DFT results

Boltzmann equation in r2SCAN predicts that orthorhombic Al2SeO6 (space group Pnnm) has a share of the lattice thermal conductivity that is tunnelling between modes at 300 K by the Boltzmann equation in r2SCAN of 1.47 %, a ratio of the best direction's lattice thermal conductivity to the worst's at 300 K by the Boltzmann equation in r2SCAN of 1.33, a lattice thermal conductivity in its worst direction at 300 K by the Boltzmann equation in r2SCAN of 22.65 W/(m K), a mean width of the phonons, as a share of their frequency, at 300 K by the Boltzmann equation in r2SCAN of 0.75 %, a mean lattice thermal conductivity at 300 K by the Boltzmann equation in r2SCAN of 27.05 W/(m K) and a mean lattice thermal conductivity in r2SCAN at 300 K in grains of 20 nm of 7.9 W/(m K).

Boltzmann equation in r2SCAN+rVV10 gives cubic BeCd3Se4 (space group P-43m) a share of the lattice thermal conductivity that is tunnelling between modes at 300 K by the Boltzmann equation in r2SCAN of 2.48 %, a ratio of the best direction's lattice thermal conductivity to the worst's at 300 K by the Boltzmann equation in r2SCAN of 1.00, a lattice thermal conductivity in its worst direction at 300 K by the Boltzmann equation in r2SCAN of 5.17 W/(m K), a mean width of the phonons, as a share of their frequency, at 300 K by the Boltzmann equation in r2SCAN of 1.32 % and a mean lattice thermal conductivity in r2SCAN with dispersion forces at 300 K of 5.17 W/(m K).

Boltzmann equation in r2SCAN gives hexagonal NbNaO2 (space group P6_3/mmc) a share of the lattice thermal conductivity that is tunnelling between modes at 300 K by the Boltzmann equation in r2SCAN of 0.00 %, a ratio of the best direction's lattice thermal conductivity to the worst's at 300 K by the Boltzmann equation in r2SCAN of 4.79, a lattice thermal conductivity in r2SCAN at 300 K in the worst direction of 8.70 W/(m K), a mean width of the phonons, as a share of their frequency, at 300 K by the Boltzmann equation in r2SCAN of 0.90 % and a mean lattice thermal conductivity at 300 K by the Boltzmann equation in r2SCAN of 30.60 W/(m K).

Boltzmann equation in r2SCAN predicts that TlAcO3 (space group P21/m) has a share of the lattice thermal conductivity that is tunnelling between modes at 300 K by the Boltzmann equation in r2SCAN of 4.14 %, a ratio of the best direction's lattice thermal conductivity to the worst's at 300 K by the Boltzmann equation in r2SCAN of 1.55, a lattice thermal conductivity in its worst direction at 300 K by the Boltzmann equation in r2SCAN of 4.37 W/(m K), a mean width of the phonons, as a share of their frequency, at 300 K by the Boltzmann equation in r2SCAN of 3.04 % and a mean lattice thermal conductivity in r2SCAN at 300 K of 5.6 W/(m K).

Boltzmann equation in r2SCAN predicts that BaPbHf2(BO3)4 (space group R-3c) has a share of the lattice thermal conductivity that is tunnelling between modes at 300 K by the Boltzmann equation in r2SCAN of 26.16 %, a ratio of the best direction's lattice thermal conductivity to the worst's at 300 K by the Boltzmann equation in r2SCAN of 1.51, a lattice thermal conductivity in its worst direction at 300 K by the Boltzmann equation in r2SCAN of 1.26 W/(m K), a mean width of the phonons, as a share of their frequency, in r2SCAN at 300 K of 3.3 % and a mean lattice thermal conductivity at 300 K by the Boltzmann equation in r2SCAN of 1.69 W/(m K).

Boltzmann equation in r2SCAN+rVV10 gives orthorhombic Co2NiCaO6 (space group Cmcm) a share of the lattice thermal conductivity that is tunnelling between modes at 300 K by the Boltzmann equation in r2SCAN of 0.86 %, a ratio of the best direction's lattice thermal conductivity to the worst's at 300 K by the Boltzmann equation in r2SCAN of 5.52, a lattice thermal conductivity in its worst direction at 300 K by the Boltzmann equation in r2SCAN of 9.40 W/(m K), a mean width of the phonons, as a share of their frequency, at 300 K by the Boltzmann equation in r2SCAN of 0.44 % and a mean lattice thermal conductivity in r2SCAN with dispersion forces at 300 K of 36.1 W/(m K).

Boltzmann equation in r2SCAN gives cubic Cr4InNiS8 (space group F-43m) a share of the lattice thermal conductivity that is tunnelling between modes at 300 K by the Boltzmann equation in r2SCAN of 1.86 % and a mean width of the phonons, as a share of their frequency, at 300 K by the Boltzmann equation in r2SCAN of 0.72 %.

Boltzmann equation in r2SCAN+rVV10 gives tetragonal Cd2HgMgS4 (space group I-42m) a share of the lattice thermal conductivity that is tunnelling between modes at 300 K by the Boltzmann equation in r2SCAN of 5.27 %, a ratio of the best direction's lattice thermal conductivity to the worst's at 300 K by the Boltzmann equation in r2SCAN of 1.28, a lattice thermal conductivity in its worst direction at 300 K by the Boltzmann equation in r2SCAN of 1.64 W/(m K), a mean width of the phonons, as a share of their frequency, at 300 K by the Boltzmann equation in r2SCAN of 1.91 % and a mean lattice thermal conductivity in r2SCAN with dispersion forces at 300 K of 2 W/(m K).

Boltzmann equation in r2SCAN predicts that Rb10Cu2Cd3Sn3Sb2 (space group Cmcm) has a share of the lattice thermal conductivity that is tunnelling between modes at 300 K by the Boltzmann equation in r2SCAN of 37.91 %, a mean width of the phonons, as a share of their frequency, at 300 K by the Boltzmann equation in r2SCAN of 5.78 % and a mean lattice thermal conductivity in r2SCAN at 300 K of 0.44 W/(m K).

Boltzmann equation in r2SCAN gives rhombohedral PtIrTaTiGe2 (space group R3m) a share of the lattice thermal conductivity that is tunnelling between modes at 300 K by the Boltzmann equation in r2SCAN of 0.34 %, a ratio of the best direction's lattice thermal conductivity to the worst's at 300 K by the Boltzmann equation in r2SCAN of 1.14, a lattice thermal conductivity in its worst direction at 300 K by the Boltzmann equation in r2SCAN of 20.34 W/(m K), a mean width of the phonons, as a share of their frequency, at 300 K by the Boltzmann equation in r2SCAN of 0.30 % and a mean lattice thermal conductivity in r2SCAN at 300 K of 22.2 W/(m K).

Boltzmann equation in r2SCAN predicts that monoclinic AlBe2LiGe4S8Cl8 (space group C2) has a share of the lattice thermal conductivity that is tunnelling between modes at 300 K by the Boltzmann equation in r2SCAN of 30.00 %, a ratio of the best direction's lattice thermal conductivity to the worst's at 300 K by the Boltzmann equation in r2SCAN of 1.45, a lattice thermal conductivity in its worst direction at 300 K by the Boltzmann equation in r2SCAN of 0.49 W/(m K), a mean width of the phonons, as a share of their frequency, at 300 K by the Boltzmann equation in r2SCAN of 2.40 % and a mean lattice thermal conductivity in r2SCAN at 300 K of 0.63 W/(m K).

Boltzmann equation in r2SCAN predicts that triclinic Al4Y4O11 (space group P1) has a share of the lattice thermal conductivity that is tunnelling between modes at 300 K by the Boltzmann equation in r2SCAN of 7.34 %, a ratio of the best direction's lattice thermal conductivity to the worst's at 300 K by the Boltzmann equation in r2SCAN of 1.41, a lattice thermal conductivity in r2SCAN at 300 K in the worst direction of 7.40 W/(m K), a mean width of the phonons, as a share of their frequency, at 300 K by the Boltzmann equation in r2SCAN of 1.70 % and a mean lattice thermal conductivity at 300 K by the Boltzmann equation in r2SCAN of 9.09 W/(m K).